DFT (PBEsol) predicts that the NiPd₂Sn₄(101̄1) surface [R3̄m] (d_slab = 3.6 Å) (remark: doubtful) has a mean density of states in a window of roughly ±0.2 eV centred on E_F of 0.651 states/eV per atom.

DFT-LDA predicts that the AgCoHf₄(110) surface [P4/mmm] (d_slab = 8.9 Å) has a mean density of states in a window of roughly ±0.2 eV centred on E_F of 0.848 states/eV per atom and a highest spin moment of any atom of 0.001 μB.

DFT-LDA gives the In₂NiSc₂Sn₄(100) surface [Cmmm] (d_slab = 8.5 Å) a mean density of states in a window of roughly ±0.2 eV centred on E_F of 0.680 states/eV per atom.

r2SCAN meta-GGA predicts that the Ag₅Al₂(110) surface [I4/mmm] (d_slab = 6.5 Å) (remark: doubtful) has a mean density of states in a window of roughly ±0.2 eV centred on E_F of 0.269 states/eV per atom.

DFT (PBEsol) gives a (100)-cut slab of Al₂Au₂Zr (about 8 Å thick, with indium in place of the outermost aluminum) (remark: doubtful: the cells may differ in a second way, such as a distortion that only some of them made, so their differences needn't come from the stated change) a mean density of states in a window of roughly ±0.2 eV centred on E_F of 0.555 states/eV per atom.

HISS predicts that the MgN₄Zr₃(100) surface [I4/mmm] (d_slab = 6.8 Å) has a mean density of states in a window of roughly ±0.2 eV centred on E_F of 0.127 states/eV per atom.

r2SCAN meta-GGA gives a (110) film of CaScAu4 (about 10 Å thick, with Ag for the outermost Au) a mean density of states in a window of roughly ±0.2 eV centred on E_F of 0.595 states/eV per atom.

HSE03 predicts that a (10-10) film of Sc6MnAs2 (about 12 Å thick (on the ordered crystal's own axes)) has a mean density of states in a window of roughly ±0.2 eV centred on E_F of 0.611 states/eV per atom.

r2SCAN+rVV10 gives the (110) surface of RuIr4Co3 [P4/mmm] (3.7 Å film) a mean density of states in a window of roughly ±0.2 eV centred on E_F of 0.849 states/eV per atom, a spin polarisation of the electronic states near the Fermi level of 5.16 % and a highest spin moment of any atom of 2.133 μB.

r2SCAN+SOC gives the (010) surface of Hf2Mo3Si4 [P21/c] (6.7 Å film) a mean density of states in a window of roughly ±0.2 eV centred on E_F of 0.472 states/eV per atom.

r2SCAN meta-GGA gives the (100) surface of SrPdAl3 [I4mm] (8.7 Å film) (remark: doubtful) a mean density of states in a window of roughly ±0.2 eV centred on E_F of 0.458 states/eV per atom.

rev-vdW-DF2 predicts that Ga₂Pd₂YZn [P3̄m1] has a mean density of states in a window of roughly ±0.2 eV centred on E_F of 0.437 states/eV per atom.